We ran GGA-PBEsol on an I-for-Se substitution (next to 1 As and 1 Se) in As₂Se₅ (diarsenic pentaselenide) (space group Fdd2, no. 43) (sublattice concentration 1/20) and found that its substitution energy E_sub is 0.27 eV.
When a Nb-for-Sc substitution in ScZrRuIn (space group P4mm, no. 99) (sublattice concentration 1/8) is calculated with r²SCAN, the substitution energy E_sub is 1.68 eV.
We ran r²SCAN+rVV10 on Co on a lattice site in Rh (elemental rhodium) (sublattice concentration 1/27) and found that its substitution energy E_sub is 0.26 eV.
When a Co-for-Rh substitution in Mg₂RhAl₃ (space group R3̄m, no. 166) (sublattice concentration 1/4) is calculated with MS-PBEl (remark: doubtful: it includes the strain energy of another functional's geometry), the substitution energy E_sub is 1.65 eV.
We ran GGA-PBEsol on an Ag-for-Cu substitution in PtNiCuAl₃ (space group P3m1, no. 156) (sublattice concentration 1/6) and found that its substitution energy E_sub is 0.61 eV.
We ran r²SCAN+rVV10 on a Sb-for-Se substitution in Ga₃AlSeTe₅ (space group Cm, no. 8) (sublattice concentration 1/5) (remark: doubtful: it includes the strain energy of another functional's geometry) and found that its substitution energy E_sub is 1.52 eV.
We ran r²SCAN+SOC on Se substituting for Sn in Cu2ZnSnS4 (space group I-42m) (1 in 4) (remark: doubtful: it includes the strain energy of another functional's geometry) and found that its substitution energy E_sub is 2.91 eV.
We ran GGA-PBEsol on a Zn-for-Au substitution (next to 6 Ag and 6 Au) in Au₇Ag₂ (space group P3̄1m, no. 162) (sublattice concentration 1/21) (remark: doubtful) and found that its substitution energy E_sub is -0.15 eV.
When a Cd-for-Tl substitution in TlBiSSe (space group R3m, no. 160) (sublattice concentration 1/7) is calculated with GGA-PBEsol, the substitution energy E_sub is 0.77 eV.
We ran r²SCAN on a Ga-for-Zn substitution (site 2 of 2) in CdZn₂Te₃ (space group C222₁, no. 20) (sublattice concentration 1/8) and found that its substitution energy E_sub is 1.18 eV.
We ran r²SCAN on an Ag-for-Bi substitution in Ga₂SnBi₂ (space group I4/mmm, no. 139) (sublattice concentration 1/10) (remark: doubtful: it includes the strain energy of another functional's geometry) and found that its substitution energy E_sub is 0.06 eV.
We ran r²SCAN on a Hg-for-Cu substitution in Cu₂MnGeS₄ (space group I4̄2m, no. 121) (sublattice concentration 1/8) and found that its substitution energy E_sub is 1.68 eV.